We ran DFT-HSE06 on an Y_Ca center (6-fold site) in Ca3Cu2 [P4/mbm, tetragonal] (substitution level 1/18) and found that its energy of substitution is -0.11 eV.